Calculated properties

r²SCAN predicts that Ag₂NiO₂ in No. 164 has a largest atomic moment of 1.55 μB, a magnetisation of 0.03 T and a size of the spin polarisation at Fermi level of 35 %.